Computed values

| Crystal | System | Theory | Remark | Bond-projected interatomic force constant in Cartesian coordinates [eV/Å²] | Weight of the assigned motion in the band [%] |
|---|---|---|---|---|---|
| saturated AlN(10-10) with one Al–NH2 bond per topmost Al and one N–H bond per topmost N | band of the N-C stretch of CH3 bonded to N (mixed with the C-C stretch of CH3 bonded to C; the 3rd highest in wavenumber of 3 such; 2 modes per cell) at the reacting site after the step N-H* + Hf(NEtMe)4 → N-Hf(NEtMe)3* + HNEtMe, cell area 0.9 nm² | r2SCAN+rVV10 | noisy force constants; the product may have lower forms | 18.7 | 47 |